Calculated properties

[SevenNet-0 (machine-learned potential)] Cu2AgNi2Co7 in Cm, neutral Co vacancy defect (site 2 of 7), relative to the pure elements, supercell of 36 atoms: energy of formation = 0.9 eV
[HSE] ZrAgKF6 in P312, neutral native Ag interstitial, relative to the pure elements, supercell of 27 atoms: energy of formation = 2.5 eV
[PET-MAD-S 1.6 (machine-learned potential)] MgPd6Ag5 in C2/m, neutral Pd vacancy (next to 6 Ag, 2 Mg and 4 Pd), 36-atom cell, from the pure elements: energy of formation = 1.0 eV
[LDA] Ge11Si in P-4m2, neutral Si vacancy defect, 48-atom simulation cell, Ge-rich chemical potentials (remark: doubtful: it includes the strain energy of another functional's geometry): energy of formation = 2.5 eV
[PET-MAD-S 1.6 (machine-learned potential)] Fr2KAgF6 in Fm-3m, neutral F interstitial, 30-atom cell, from the pure elements: energy of formation = 0.6 eV
[HSE] Ti6Zr2Si7Ge in Cm, neutral Ti vacancy defect (site 5 of 5), relative to the pure elements, supercell of 32 atoms (remark: doubtful: it includes the strain energy of another functional's geometry): energy of formation = 3.7 eV
[HSE] MnCu3La2Ge4 in P-4m2, neutral Mn-on-Ge antisite (site 1 of 3), relative to the pure elements, supercell of 30 atoms (remark: doubtful: it includes the strain energy of another functional's geometry): energy of formation = 0.7 eV
[r²SCAN] Rh2RuZr3 in P4/mmm, neutral Rh-on-Ru antisite, relative to the pure elements, supercell of 24 atoms: energy of formation = -0.1 eV
[HSE] Zn3CdSe4 in Pmm2, neutral Se vacancy defect (next to 1 Cd and 3 Zn), relative to the pure elements, supercell of 32 atoms (remark: doubtful: it includes the strain energy of another functional's geometry): energy of formation = 3.3 eV
[r²SCAN] Rh2HfLa in P4/mmm, neutral La-on-Hf antisite, relative to the pure elements, supercell of 32 atoms: energy of formation = 1.2 eV
[HSE] BaLaZnNbO6 in P1, neutral O vacancy (site 1 of 6), 40-atom cell, from the pure elements: energy of formation = 5.3 eV
[r2SCAN+SOC] In3Sr9O2 in P-3m1, neutral In vacancy defect (site 1 of 2), relative to the pure elements, supercell of 28 atoms: energy of formation = 2.1 eV
[SOGGA] In2Y6NO in Fm-3m, neutral In vacancy defect, relative to the pure elements, supercell of 40 atoms (remark: doubtful: it includes the strain energy of another functional's geometry): energy of formation = 4.2 eV
[r²SCAN] YMg4Sr3 in P4/mmm, neutral Y vacancy defect, relative to the pure elements, supercell of 32 atoms: energy of formation = 1.6 eV
[LDA] ScMoO4F in C2/m, neutral F interstitial, 28-atom cell, from the pure elements (remark: doubtful: it includes the strain energy of another functional's geometry): energy of formation = -0.7 eV
[GGA-PBEsol] Ga5Cu6Hf3 in C2/m, neutral Hf vacancy defect (17-fold site), relative to the pure elements, supercell of 28 atoms: energy of formation = 3.1 eV